When ordered Ba0.5Sr0.5CdOS (#156) is calculated with DFT (r2SCAN) (remark: without LO-TO splitting), the ω_max(Γ) is 530 cm-1. When NaCu4P3 (R-3m) is calculated with MACE-MPA-0 (machine-learned potential) (remark: without LO-TO splitting), the ω_max(Γ) is 298 cm-1. We ran DFT (r2SCAN) on IrAgCu2 (P4/mmm) (at 5 GPa) (remark: without LO-TO splitting) and found that its ω_max(Γ) is 238 cm-1. When ordered Cd0.5Zn0.5SiAs2 (#82) (+2% (100) biaxial strain, out-of-plane dimension fixed) is calculated with DFT (PBEsol) (remark: without LO-TO splitting), the ω_max(Γ) is 369 cm-1. We ran hybrid DFT (HSE06) on TiV2SiC4 (#156) (+2.25% axial strain along [0001] at fixed cross-section) (remark: without LO-TO splitting) and found that its ω_max(Γ) is 738 cm-1. When Cu2AgAsSe4 (#121) (at the lattice parameters of AgCu2AsS4) is calculated with MACE-MPA-0 (machine-learned potential) (remark: without LO-TO splitting), the ω_max(Γ) is 297 cm-1. When SnCa2F8 (#12) is calculated with DFT (PBEsol) (remark: without LO-TO splitting), the ω_max(Γ) is 604 cm-1. When PbSi5C4Ge2 (#156) is calculated with SevenNet-0 (machine-learned potential) (remark: doubtful: it relaxed to a cell whose proportions differ from the given one's by over 8%; without LO-TO splitting), the ω_max(Γ) is 778 cm-1.